DFT results

formula, space group, system, theory, remark, result
In5As3S3, #6, "Cd_In (next to 4 As), on 1 of 15 sublattice sites", PBEsol, -, computed gap between filled and empty levels 0.000 eV
ZnGeO3 ilmenite, -, "Rh_Zn, on 1 of 8 sublattice sites", HSE06, doubtful, computed widest gap near the Fermi level 1.595 eV
Ta4CoP, #124, "(101)-oriented surface, t_film = 7.7 Å", HSEsol, -, computed band gap 0.0 eV
1T-ZrTe2, -, "Ti_Zr, on 1 of 9 sublattice sites", OFR2, -, density of states within about 0.4 eV of the Fermi level 0.312 states/eV per atom
GeSi5C5Sn, #143, "B_C (site 2 of 3), on 1 of 30 sublattice sites", r²SCAN, -, substitution energy 1.2 eV
TaAu, -, "(101)-oriented film, t_film ≈ 12 Å, surface ∥ parent {111}_cubic", HISS, -, work function 4.8 eV
La6Bi2AsTe3, #2, "neutral V_Te (site 1 of 2), 36-atom cell, chemical potentials of the pure elements", PET-MAD-S 1.6 (machine-learned potential), -, formation energy 4.8 eV
NaLaTl2I6, #146, "Zn_Na, on 1 of 4 sublattice sites", r2SCAN+rVV10, -, substitution energy 3.1 eV
Mo4S4SeTe3, #8, "neutral Te_S (site 2 of 4), 24-site supercell", r2SCAN+D3(BJ), -, largest shift of a host atom 0.154 Å
δ-Pd2Al3, -, "(11-20)-oriented surface, t_film = 8.4 Å", r2SCAN+D3(BJ), -, computed band gap 0.0 eV
Sc3Ag2Ga4, #12, -, SevenNet-l3i5 (machine-learned potential), -, bulk modulus 80 GPa
SrSnS2, #11, "(100)-oriented surface, t_film = 12.6 Å", LDA, -, electron affinity 3.7 eV
Ta3Mo2, #166, "Ti_Ta (next to 7 Mo and 7 Ta), on 1 of 21 sublattice sites", r²SCAN, -, lattice constant a 4.529 Å; lattice constant c 14.26 Å; mean distance from the doped site to its 14 nearest neighbours 2.984 Å; change in volume per atom -0.224 %
Na2CdTiO4, #82, -, MACE-MPA-0 (machine-learned potential), -, formation energy -2.2 eV per atom
SrCa4O5, C2/m, "(010) surface, 6.8 Å film", PBEsol, -, electron affinity 1.3 eV
Cu2Ag3Al4, #42, -, PET-OMat-S (machine-learned potential), -, shear modulus (Hill average) 26.60 GPa; Young's modulus (Hill average) 73.05 GPa; highest zone-centre vibration of the computed cell 280.7 cm⁻¹; energy of mixing from Cu5Al4 and Ag5Al4 in the I4/mmm structure 40.73 meV/atom; Poisson's ratio (Hill average) 0.373; longitudinal speed of sound in a polycrystal 4.440 km/s
Sb2SeTe2, -, "neutral V_Sb (next to 2 Se and 4 Te) in a sheet, 20-atom cell, chemical potentials of the pure elements", LAK, doubtful: it includes the strain energy of another functional's geometry, formation energy 1.3 eV
Nb3Al2C, #213, "N_C, on 1 of 4 sublattice sites", HSE06, -, computed gap between filled and empty levels 0.000 eV
Sb4SeTe5, #10, "two-dimensional structure, 2-layer-thick film", rev-vdW-DF2, -, computed band gap 0.4 eV
SrAs2Se3S, #1, -, PBEsol, -, formation energy -0.6 eV per atom
CsHF, #12, "O_F, on 1 of 8 sublattice sites", PBEsol+D3, -, net spin moment of the cell 1 μB; largest spin moment on one atom 0.161 μB
MgY2Pt3Ge4, #115, -, r²SCAN, -, density of states within about 0.4 eV of the Fermi level 0.315 states/eV per atom
Ag4Au4Al, #8, -, HSE12, -, computed band gap 0.0 eV
K2IrBr6, C2/m, "(001) surface, 17.8 Å film", TM, -, net magnetic moment 0.1 μB per atom
RhNi5Cu6, #10, "Al_Ni (next to 8 Cu and 4 Ni), on 1 of 10 sublattice sites", LDA, -, density of states within about 0.4 eV of the Fermi level 1.278 states/eV per atom; net spin moment of the cell 0.015 μB; largest spin moment on one atom 0.004 μB
HgZnS2, #33, "Cl_S (site 1 of 2), on 1 of 16 sublattice sites", r2SCAN+rVV10, -, substitution energy 0.5 eV
Au6Ag2Zn3, #12, "(100)-oriented surface, t_film = 13.9 Å", HISS, -, work function 4.6 eV
wolframite-type MgWO4, -, "Ir_W, on 1 of 8 sublattice sites", r2SCAN+D3(BJ)-ATM, "doubtful: differences from other cells or methods may come from unequal k-meshes, smearings or other settings", largest spin moment on one atom 1.184 μB
Sc3GeN2, #194, -, HSE06, -, density of states within about 0.4 eV of the Fermi level 0.184 states/eV per atom
RhPt2Zn, #166, "(11-20)-oriented surface, t_film = 9.6 Å", vdW-DF-cx, -, density of states within about 0.2 eV of the Fermi level 1.315 states/eV per atom; spin polarisation near the Fermi level -2.82 %; largest spin moment on one atom 0.378 μB
Y6RuSb2, P-62m, "neutral Y vacancy (12-fold site), 27-atom cell, from the pure elements", HSE06, doubtful: it includes the strain energy of another functional's geometry, formation energy 2.0 eV
WCr2, #227, "Ni_Cr, on 1 of 16 sublattice sites", HSE03, -, density of states within about 0.4 eV of the Fermi level 0.840 states/eV per atom